Computed values

| Compound | Functional | Remark | Result |
|---|---|---|---|
| orthorhombic KAs(001) deposited on tetragonal BaTiO₃(100) | r2SCAN+rVV10 with HSE06 band edges | - | valence band step from the substrate to the film 3.12 eV; conduction band step from the substrate to the film 1.18 eV |
| VAu₂ deposited on Ge(001) | r2SCAN with HSE06 band edges | this method failed its lab check | n-type Schottky barrier 0.66 eV; p-type Schottky barrier -0.01 eV |